Simulation summary

indium(I) selenide (Cmcm); DFT (LDA); density of states N(E) averaged over approximately E_F ± 0.2 eV 0.277 states/eV per atom
EuFe2P2(101) slab (I4/mmm), slab thickness = 3.5 Å; DFT (r2SCAN); density of states N(E) averaged over approximately E_F ± 0.2 eV 0.744 states/eV per atom; spin polarization near E_F 76.35 %; maximum local spin moment 6.809 μB
MgCu2In, film, in (110) orientation,, slab thickness of about 11 Å; hybrid DFT (HSE06); density of states N(E) averaged over approximately E_F ± 0.2 eV 0.254 states/eV per atom
Zr4AuAs(101) slab (P4/mcc), slab thickness = 6.3 Å; HSE12s+SOC; density of states N(E) averaged over approximately E_F ± 0.2 eV 0.891 states/eV per atom
Y3PtPd2Sn3 (P-62m); r2SCAN+SOC; density of states N(E) averaged over approximately E_F ± 0.2 eV 0.312 states/eV per atom
titanium digermanide(11-20) slab (P6222), slab thickness = 10.6 Å; rVV10; density of states N(E) averaged over approximately E_F ± 0.2 eV 0.656 states/eV per atom
VPd2NiGe2(100) slab (P21/m), slab thickness = 12.4 Å; hybrid DFT (HSE06); density of states N(E) averaged over approximately E_F ± 0.2 eV 0.423 states/eV per atom
WCr3, film, in (110) orientation,, slab thickness of about 8 Å; HSE12; density of states N(E) averaged over approximately E_F ± 0.2 eV 0.505 states/eV per atom
NbWMo2C2(001) slab (P21), slab thickness = 6.1 Å; DFT (r2SCAN); density of states N(E) averaged over approximately E_F ± 0.2 eV 0.694 states/eV per atom
LaNi2GeSb(110) slab (P4/nmm), slab thickness = 6.4 Å; hybrid DFT (HSE06); density of states N(E) averaged over approximately E_F ± 0.2 eV 0.622 states/eV per atom
ZrCd(110) slab (P4/nmm), slab thickness = 8.7 Å; v2-sregTM; density of states N(E) averaged over approximately E_F ± 0.2 eV 0.873 states/eV per atom
Y4PdCu2Zn(11-20) slab (R-3m), slab thickness = 7.3 Å; DFT (PBEsol); density of states N(E) averaged over approximately E_F ± 0.2 eV 0.883 states/eV per atom
SrRhZnIn (R3m), (11-20) surface, 4.4 Å film; HSEsol; density of states N(E) averaged over approximately E_F ± 0.2 eV 0.504 states/eV per atom
HfTi2Sb, film, in (001) orientation,, approximately 8 Å thick, indexed in the ordered unit cell, with Zr on the outermost Ti sites; DFT (r2SCAN); density of states N(E) averaged over approximately E_F ± 0.2 eV 0.702 states/eV per atom; spin polarization near E_F -4.69 %; maximum local spin moment 0.897 μB
Zr3Pt2AuAl3(10-10) slab (P-62m), slab thickness = 17.7 Å; r2SCAN+SOC; density of states N(E) averaged over approximately E_F ± 0.2 eV 0.518 states/eV per atom
TiRh8 (I4/mmm); N12; density of states N(E) averaged over approximately E_F ± 0.2 eV 1.308 states/eV per atom
ScMnGe (I4/mmm); PBEsol+SOC; density of states N(E) averaged over approximately E_F ± 0.2 eV 0.897 states/eV per atom; maximum local spin moment 1.880 μB; largest orbital moment magnitude on any atom 0.015 μB
SrPtGa (P-6m2), (11-20) surface, 4.3 Å film; DFT (r2SCAN) (remark: doubtful); density of states N(E) averaged over approximately E_F ± 0.2 eV 0.470 states/eV per atom
Au3Sn2Bi(010) slab (P21/m), slab thickness = 8.4 Å; WC; density of states N(E) averaged over approximately E_F ± 0.2 eV 0.420 states/eV per atom
BaPd2InGe(100) slab (P4/nmm), slab thickness = 6.7 Å; hybrid DFT (HSE06); density of states N(E) averaged over approximately E_F ± 0.2 eV 0.435 states/eV per atom
Ba2PdGe (R3m); hybrid DFT (HSE06); density of states N(E) averaged over approximately E_F ± 0.2 eV 0.414 states/eV per atom; average electron speed at the Fermi level 4.257 10⁵ m/s
bct tin(001) slab (I4/mmm), slab thickness = 6.7 Å; hybrid DFT (HSE06) (remark: doubtful); density of states N(E) averaged over approximately E_F ± 0.2 eV 0.385 states/eV per atom
Sn3AsTe2(110) slab (I4/mmm), slab thickness = 6.1 Å; DFT (r2SCAN) (remark: doubtful); density of states N(E) averaged over approximately E_F ± 0.2 eV 0.454 states/eV per atom
Fe5Ge (P-3m1); DFT (r2SCAN); density of states N(E) averaged over approximately E_F ± 0.2 eV 0.586 states/eV per atom; spin polarization near E_F -44.59 %; maximum local spin moment 2.788 μB
Sc2Ni2Si (C2/c), (010) surface, 7.5 Å film; DFT (PBEsol); density of states N(E) averaged over approximately E_F ± 0.2 eV 0.802 states/eV per atom
Mg4Rh3Cu (I4/mmm), (100) surface, 4.4 Å film; DFT (PBEsol); density of states N(E) averaged over approximately E_F ± 0.2 eV 0.916 states/eV per atom
NiAl2 (Immm); WC; density of states N(E) averaged over approximately E_F ± 0.2 eV 0.272 states/eV per atom; average electron speed at the Fermi level 7.537 10⁵ m/s
Fe3As (Pm-3m); WC; density of states N(E) averaged over approximately E_F ± 0.2 eV 1.453 states/eV per atom; average electron speed at the Fermi level 2.070 10⁵ m/s; spin polarization near E_F -25.96 %; maximum local spin moment 2.112 μB
LuPb2(100) slab (I4/mmm), slab thickness = 5.8 Å; HISS; density of states N(E) averaged over approximately E_F ± 0.2 eV 0.698 states/eV per atom
Ti3SiO(110) slab (Cmcm), slab thickness = 11.9 Å; BEEF-vdW; density of states N(E) averaged over approximately E_F ± 0.2 eV 0.678 states/eV per atom
Ni6AuZn5 (P2/m), (001) surface, 12.5 Å film; DFT (PBEsol) (remark: doubtful: the cells may differ in a second way, such as a distortion that only some of them made, so their differences needn't come from the stated change); density of states N(E) averaged over approximately E_F ± 0.2 eV 0.473 states/eV per atom
La5IrGa2(100) slab (Pbam), slab thickness = 15.8 Å; HSE12s; density of states N(E) averaged over approximately E_F ± 0.2 eV 0.858 states/eV per atom